## amorphous In-Ga mixed oxide with a molar In-to-Ga ratio of 1:5, Ga atom (bonded to 4 O; 3.87 Å from the defect) at an O vacancy holding one H (charge +1; as H on metal; the missing O was bonded to 3 Ga; nearest metals Ga at 1.5 Å, Ga at 1.9 Å, Ga at 3.4 Å, Ga at 3.6 Å and Ga at 3.6 Å)
r²SCAN results
remark: not checked against measurements; a learned potential made the glass; includes a lasting rearrangement of the glass; without the cell's charged background, about 0.2 eV higher per unit of positive charge; with the core hole its sign may differ
Ga 1s binding energy shift without final-state effects, relative to the Ga average in the defect-free film: 0.37 eV
initial-state ΔBE(Ga 1s) vs. the same atom without the defect: 0.12 eV

## 4H-silicon carbide, defect pair of a vanadium-for-silicon substitution and carbon on the silicon site, 4H polytype, charge 0, spin 1/2, on the quasi-cubic site of Si and the quasi-cubic site of Si, about C1 symmetry, nucleus: V with 4 C at 1.96 to 1.99 Å, part of the defect and with the most spin
r2SCAN on HSE06 geometries results
remark: not checked against measurements
CQ(⁵¹V): 4.07 MHz

## TaCp(CO)3 adsorbed on N-terminated ε-TaN(10-11)
RPBE//rev-vdW-DF2 results
remark: the same calculation in rev-vdW-DF2 missed its lab check; some starts fell apart, so it may be short-lived
ΔEf [Ta(s), CH₄(g), H₂O(g), H₂(g) reference]: 9.63 eV

## LaLuO₃ perovskite, (111) film at 0% biaxial strain, space group Pnma
LDA results
remark: not checked against measurements
deformation energy vs. the unstressed lattice: 10.6 meV per formula unit
½(σ11 + σ22) in the film plane (positive when tensile): -1.5 GPa

## gallium arsenide, B_Ga-As_Ga pair, charge +1, spin 1/2, about Cs symmetry, nucleus: As with 1 As at 2.49 Å and 3 Ga at 2.49 Å, 4.15 Å from the atom with the most spin, mean of 2 alike
HSE06 results
quadrupole coupling constant e²qQ/h of ⁷⁵As: 143 MHz
η_EFG: 0.03
site spin magnetisation (Voronoi-cell integration): 0.081 electrons
s-projected spin magnetization within the atom's PAW sphere: 0.002 electrons
atomic p spin population ρp (PAW sphere): 0.040 electrons

## B on Si's site with added H near the interface of pseudomorphic Si0.75Ge0.25 on Si(001), 7.6 Å into the Si0.75Ge0.25 from interface 1
HSE06 results
remark: one site in one model; one charge is only metastable; the passivant doesn't stay bonded at the defect; this method missed its lab check
0/-1 CTL relative to the Si₀.₇₅Ge₀.₂₅ VBM: 1.69 eV
0/-2 CTL relative to the Si₀.₇₅Ge₀.₂₅ VBM: 1.05 eV

## bare (0001)-oriented titanium surface, N atom (in C2H6N; bonded to 2 C, and to 2 Ti of the surface) of reacted SiMe2(NMe2)2 (split into C4H10NSi (on Ti), 2 × H (on Ti) and C2H6N (on Ti)), coverage 0.84 per nm²
PBEsol ΔSCF on r2SCAN+rVV10 geometries results
remark: not checked against measurements; other products may be lower
work-function-corrected N 1s BE shift (adsorbate-free surface Φ added) relative to N bonded to 2 C and Si in gas-phase Me2Si(NMe2)2: -0.59 eV

## Sn-doped polar orthorhombic Hf₀.₅Zr₀.₅O₂ (Pca2₁) with Sn on 6.25% of cation sites, (111) film at -2% biaxial strain, one quasi-random Hf15Zr15Sn2O64 cell, single domain, axis 1 the long one and 3 along the polarization as counted from fluorite
LDA results
remark: not checked against measurements
elastic constant C44: 94 GPa
elastic constant C55: 104 GPa
elastic constant C66: 144 GPa

## fluorinated m-HfO₂(001) with 7.6 bridging F/nm², Br atom (bonded to H, and to Hf of the surface) of intact adsorbed HBr, coverage 0.95 per nm²
r2SCAN+rVV10 results
remark: one of several forms of this termination; the surface is metastable, as it has a lower form; at best metastable, as a reacted form is lower
Br-H bond distance: 1.43 Å
bromine–hafnium bond distance to the surface: 3.03 Å
height h above the top non-H atom of the adsorbate-free slab: 1.6 Å

## amorphous In-Zn mixed oxide with a molar In-to-Zn ratio of 2:1, O atom (bonded to 3 In and 1 Zn; 3.23 Å from the defect) at an O vacancy (charge +2; the missing O was bonded to 2 In and 1 Zn; nearest metals In at 2.4 Å, Zn at 2.6 Å, In at 2.8 Å, In at 3.0 Å and In at 3.1 Å)
r²SCAN results
remark: not checked against measurements; a learned potential made the glass; without the cell's charged background, about 0.2 eV higher per unit of positive charge; with the core hole its sign may differ
O 1s binding energy shift without final-state effects, relative to the O average in the defect-free film: 0.09 eV
initial-state ΔBE(O 1s) vs. the same atom without the defect: 0.12 eV

## monoclinic zirconia (P2₁/c, no. 14), N_O-Mg_Zr pair, charge +3, on the O site with 3 Zr at 2.05 to 2.16 Å, atom: O with 1 N at 1.28 Å, 1 Mg at 2.24 Å and 2 Zr at 2.44 to 2.59 Å, 1.3 Å from the defect
r2SCAN ΔSCF results
remark: such values missed their lab check
initial-state contribution to the O 1s core-level shift relative to the same site in the perfect crystal: 4.47 eV

## amorphous phase of In-Ga-Zn-O with 2:3:1 cation stoichiometry, O atom (bonded to 2 In and 1 Ga; 3.56 Å from the defect) at interstitial H (charge -1; as H on metal; nearest metals Zn at 1.7 Å, Ga at 2.0 Å, In at 2.2 Å, In at 2.3 Å and Zn at 2.9 Å)
r²SCAN results
remark: such values missed their lab check; a learned potential made the glass; usually not the lowest form at this charge
¹⁷O quadrupole coupling C_Q (eQV_zz/h): 3.68 MHz
quadrupolar asymmetry: 0.26

## bare Cu(111) facet, reaction Pt(MeCp)Me3 → Pt(MeCp)Me2* + Me* (dissociative adsorption), 0.88 nm² cell
rev-vdW-DF2//r2SCAN+rVV10 results
remark: not checked against measurements
adsorption energy before reaction (negative if bound): -0.35 eV
energy of reaction from isolated reactants to product, at the best site identified: -0.77 eV

## gaseous GeI2, name: diiodogermylene
binary-encounter-Bethe (BEB) theory on G0W0 levels//ωB97X-D3(BJ) results
remark: this method missed its lab check
peak electron-impact total ionization cross section (TICS): 15.5 Å²

## clean GaSb(110) surface, reaction Sb(CH3)3(g) → Sb(CH3)2* + CH3* (dissociative adsorption; Sb(CH3)2 goes to the Sb atom and CH3 to the Ga atom) at two bonded surface atoms (bare Ga and bare Sb), 1.58 nm² cell
RPBE//r2SCAN+rVV10 results
remark: r2SCAN+rVV10 missed its lab check on barriers; a higher saddle may lie on the way
activation energy from the adsorbed state: 1.78 eV
apparent barrier referenced to separated reactants: 1.67 eV
activation energy of the reverse reaction: 1.93 eV

## amorphous Ga-Zn mixed oxide with a molar Ga-to-Zn ratio of 1:5, O atom (bonded to 1 Ga and 3 Zn; to 1 Ga and 2 Zn without the defect; 2.94 Å from the defect) at an O vacancy holding two H (charge 0; as two H on metals; the missing O was bonded to 1 Ga and 3 Zn; nearest metals Ga at 1.8 Å, Zn at 2.0 Å, Zn at 2.7 Å, Zn at 2.8 Å and Zn at 3.1 Å)
LAK on r2SCAN geometries results
remark: such values missed their lab check; a learned potential made the glass; the sign means little, as η is near 1
¹⁷O quadrupole coupling C_Q (eQV_zz/h): 2.17 MHz

## β-Si₃N₄(0001) with NH₂ and NH coverages of 6.0 and 6.0 nm⁻², band of the wag of CH2 bonded to two C (mixed with the bend of CH bonded to two C and Ru; the higher in wavenumber of 2 such; one mode per cell) at the reacting site after the step Ru(chd)(CO)3 → Ru(chd)(CO)2* + CO (chd = 1,3-cyclohexadiene), 1.5 nm² cell
rev-vdW-DF2 results
remark: not checked against measurements; the product may have lower forms
infrared band strength per cell for out-of-plane polarisation: 0.0 km/mol

## magnesium oxide, point defect Ag_Mg, charge +2, spin 1/2, about D4h symmetry, nucleus: Mg with 6 O at 2.04 to 2.11 Å, 4.28 Å from the atom with the most spin, mean of 2 alike
HSE06 results
²⁵Mg quadrupolar coupling constant CQ: 0.49 MHz
site spin magnetisation (Voronoi-cell integration): 0.008 electrons
atomic p spin population ρp (PAW sphere): 0.002 electrons
d-projected spin magnetization within the atom's PAW sphere: 0.002 electrons

## HCO on the Ru(0001) surface at a p-cymene precoverage of 0.6 molecules nm⁻², 1.59 nm² cell, cymene: p-cymene
r2SCAN+rVV10//rev-vdW-DF2 results
remark: the same calculation in rev-vdW-DF2 missed its lab check on clean surfaces; an adsorbed state may be short-lived; the clean surface's cell may differ in width
weakening of adsorption relative to the clean surface (positive if weaker): 0.06 eV

## amorphous Ga-Zn mixed oxide with a molar Ga-to-Zn ratio of 1:2, O atom (bonded to 4 Zn at 1.94 to 2.02 Å), defect-free, quenched sample 4
r²SCAN results
remark: such values missed their lab check; a learned potential made the glass
¹⁷O quadrupole coupling C_Q (eQV_zz/h): -2.50 MHz
quadrupolar asymmetry: 0.63

## elementary step Si₂H₆* → SiH₃SiH₂* + H* on CoSi(100) (Co/Si termination) precovered with 1.9 ethylcyclopentadienyl (EtCp) per nm², 1.56 nm² cell
harmonic transition-state theory on RPBE//rev-vdW-DF2 results
lg(k_rev/s⁻¹) at 300 °C, site-normalised, unit coverages: 7.5
decadic logarithm of the reactive sticking coefficient at 300 °C in the absence of blocking by the layer: 0.0

## niobium (Im3̄m, no. 229), point defect Os_Nb
RPBE on r2SCAN geometries results
remark: not checked against measurements
dissolution energy of Os, referenced to bulk Os: -1.10 eV

## reaction COH* → OH* + C* on Al-terminated D023-ZrAl3(110)
harmonic transition-state theory on RPBE//rev-vdW-DF2 results
lg(k_rev/s⁻¹) at 300 °C, site-normalised, unit coverages: -4.7

## Aurivillius-phase SrBi2Ta2O9 (Cmc21), Ce on Sr's site
DD-RSH-CAM results
remark: less sure for a partly filled d or f shell; not checked against measurements
(2+/+) defect level above the top of the valence band: 1.99 eV
(2+/+) defect level below the bottom of the conduction band: 2.44 eV